DFT results

- Mo2RuCu [Cmmm]: r²SCAN+D3(BJ) E_f 0.16 eV per atom
- Sn3As2Se3S3 [P1]: LDA E_f -0.27 eV per atom
- In2GaAlSb4 [P-4m2]: r2SCAN E_f -0.23 eV per atom
- K2Te [P4/nmm]: PBEsol E_f -0.95 eV per atom